First-principles data

At the DFT (PBEsol) level, SrGaGeH in P3m1 (+1.5% biaxial strain in the (0001) plane) (remark: doubtful: the gap is so narrow that the bands may be crossed or inverted) shows a calculated smallest direct gap of 0.101 eV.